CsRb3TeHI in Imm2, [100]–[010] shear strain: +4.5% by DFT (r2SCAN) -> energy relative to the unstrained cell 1.634 meV/atom, shear stress 0.271 GPa
Ru2Si3 in P63/mmc by hybrid DFT (HSE06) -> calculated band gap 0.00 eV [experiment: Ru2Si3 (orthorhombic, Pbcn): band gap 1.08 eV (single crystal, from intrinsic conduction, high-temperature resistivity)]
YPd2As2 in P-3m1 by DFT (r2SCAN) -> resistivity times mean free path, ρλ (along c) 14.63 10⁻¹⁶ Ω m²
Li2ThBr6 in P-31m by rVV10 (remark: without LO-TO splitting) -> top optical phonon 237 cm⁻¹
HfO2 in Pca21, +1% uniaxial strain along [100], other dimensions held by optPBE-vdW -> energy relative to the unstrained cell 1.060 meV/atom, uniaxial stress, positive in tension 3.349 GPa
Ni5Au in P4/mmm by PBEsol+DMFT -> largest lasting moment of a d shell in the paramagnet 0.380 μB, largest instantaneous moment of a d shell 1.042 μB, mass enhancement of the quasiparticles 2.530
quaternary Heusler MnCoNiAl by r2SCAN+rVV10 -> energy of formation -0.52 eV per atom
ZrPtGe2 in P4/nmm by DFT-PBEsol -> energy of formation -0.71 eV per atom
WMoRhRu in Pmmm by MACE-MPA-0 (machine-learned potential) -> lowest optical phonon at the zone centre (negative if imaginary) 101.9 cm⁻¹
Ag3Ga in Pm-3m by optPBE-vdW -> density of states within about 0.2 eV of the Fermi level 0.340 states/eV per atom, mean Fermi velocity 10.57 10⁵ m/s
In2GaAlP4 in P3m1 by DFT-PBEsol -> lowest optical phonon at the zone centre (negative if imaginary) 46.07 cm⁻¹
Cs2PbBr6 in Fm-3m by DFT (r2SCAN) -> lowest optical phonon at the zone centre (negative if imaginary) 28.20 cm⁻¹
α-Bi2O3, under an applied pressure of 15 GPa by DFT (r2SCAN) (remark: without LO-TO splitting) -> top optical phonon 580 cm⁻¹
Ag2In2Se3Te in C2 by DFT (r2SCAN) -> hole mass (harmonic mean over directions) 0.157 m_e
MgPd5 in Cmmm, (001) plane strained biaxially by +2.4%, remaining dimensions unchanged by DFT-PBEsol -> lowest optical phonon at the zone centre (negative if imaginary) 112.6 cm⁻¹
HgBiOSe in C2 by TASK -> mean electron mass 0.33 electron masses
MgMn3STe3 in Amm2 by hybrid DFT (HSE06) (remark: not the ground state) -> energy of formation -0.86 eV per atom
WO3 in P21/c, +3.6% shear strain between [001] and [010] by DFT-PBEsol -> lowest optical phonon at the zone centre (negative if imaginary) 44.45 cm⁻¹
La2In3AgS8 in Imm2 by DFT-PBEsol (remark: doubtful: the gap is so narrow that the bands may be crossed or inverted) -> calculated band gap 0.12 eV
TiHf3B4 in Pmm2 by GAM -> volume 11.9 Å³ per atom
Fe7Al2 in P-3m1, +1.2% biaxial strain in the (0001) plane by hybrid DFT (HSE06) -> volume 13.0 Å³ per atom
YCr2GeSi in I4mm by DFT-PBEsol (remark: not the ground state) -> net moment 0.22 μB per atom
La4Ti4SiGeO18 in Cm by DFT-PBEsol -> highest zone-centre vibration of the computed cell 1008 cm⁻¹
Rb2Li2ZnCdSe4 in C222 by PBEsol+D3(BJ) (remark: without LO-TO splitting) -> top optical phonon 416 cm⁻¹